Computed values

indium phosphide, zinc dopant on an indium site by DD-RSH-CAM + a hydrogenic model with r2SCAN's band mass (remark: this method missed its lab check) → (0/-) acceptor level above the valence band 0.04 eV, (0/-) acceptor level below the conduction band 1.41 eV [experiment: InP (F-43m): defect level above the valence band 46.4 meV (for Zn, acceptor, In site)]
monoclinic ordered In0.125Al0.875N (space group Cm), interstitial silicon atom, alloy with an ordered atomic arrangement by r2SCAN with HSE06 band edges (remark: a lower state may be missing; not converged with the cell's size; a charge may not be stable; the host's gap may be too narrow) → (-/2-) double acceptor level above the valence band 4.31 eV, (-/2-) double acceptor level below the conduction band 0.22 eV
monoclinic HfO2 (space group P21/c), Gd on Hf's site by r2SCAN with HSE06 band edges + a polaron self-interaction correction (remark: a charge may not be stable; the host's gap may be too narrow; the carriers probably lie mostly on the host's atoms; this method missed its lab check; 4f levels left out) → (0/-) acceptor level above the valence band 0.73 eV, (0/-) acceptor level below the conduction band 4.95 eV
corundum-type gallium oxide, interstitial chromium atom by DD-RSH-CAM (remark: a lower state may be missing; less sure for a partly filled d or f shell; an unsure finite-size correction; the carriers may be the host's own; a charge may not be stable; the host's gap may be too wide; this method missed its lab check) → (6+/4+) transition level above the valence band 0.55 eV, (6+/4+) transition level below the conduction band 5.35 eV
monoclinic zirconia, selenium dopant on an oxygen site, substitutional on Wyckoff letter e (multiplicity 4), CN(Zr) = 3, CN(O) = 1, overall mean neighbour distance 2.21 Å by G₀W₀@r2SCAN + r2SCAN relaxation energies (remark: the host's gap may be too narrow; the carriers probably lie mostly on the host's atoms; not converged with the cell's size; not checked against measurements) → (2+/0) transition level above the valence band 2.33 eV
rhombohedral ordered PbZr0.5Ti0.5O3 (space group R3m), copper dopant on a titanium site by DD-RSH-CAM (remark: less sure for a partly filled d or f shell; this method missed its lab check) → (+/2-) transition level above the valence band 0.61 eV, (+/2-) transition level below the conduction band 3.78 eV, (2-/3-) triple acceptor level above the valence band 3.91 eV, (2-/3-) triple acceptor level below the conduction band 0.48 eV
substrate-free 1L h-BN with one adsorbed Sn atom by rev-vdW-DF2 (remark: such values missed their lab check) → (2+/+) double donor level above the valence band -1.82 eV, ε(+2/+1) − E_vac -7.79 eV, (+/0) donor level above the valence band 0.67 eV, ε(+1/0) − E_vac -5.30 eV, (0/-) acceptor level above the valence band 4.12 eV, ε(0/-1) − E_vac -1.85 eV
monoclinic tungsten trioxide (space group P21/c), interstitial chlorine atom by DD-RSH-CAM (remark: a lower state may be missing; this method missed its lab check) → (3+/+) transition level above the valence band 2.10 eV, (3+/+) transition level below the conduction band 1.79 eV, (+/-) transition level above the valence band 3.04 eV, (+/-) transition level below the conduction band 0.85 eV
orthorhombic tantalum(V) nitride, germanium dopant on a tantalum site, 8f Wyckoff site, 6 N neighbours, mean distance 2.09 Å by DD-RSH-CAM (remark: this method missed its lab check) → (3+/2+) triple donor level above the valence band 0.99 eV, (3+/2+) triple donor level below the conduction band 1.31 eV
2H-molybdenum disulfide, gallium dopant on a molybdenum site by DD-RSH-CAM (remark: a lower state may be missing; this method missed its lab check) → (-/2-) double acceptor level above the valence band 0.91 eV, (-/2-) double acceptor level below the conduction band 0.55 eV
orthorhombic silicon carbodiimide nitride (space group Aea2), interstitial arsenic atom by HSE06 (remark: a lower state may be missing; the carriers may be the host's own; a charge may not be stable; the host's gap may be too narrow; this method missed its lab check) → (-/2-) double acceptor level above the valence band 4.41 eV, (-/2-) double acceptor level below the conduction band 1.40 eV, (2-/3-) triple acceptor level above the valence band 5.02 eV, (2-/3-) triple acceptor level below the conduction band 0.79 eV
gallium arsenide, interstitial hydrogen atom by r2SCAN with HSE06 band edges (remark: spin-orbit coupling matters here, and is left out) → (+/-) transition level above the valence band 0.86 eV, (+/-) transition level below the conduction band 0.50 eV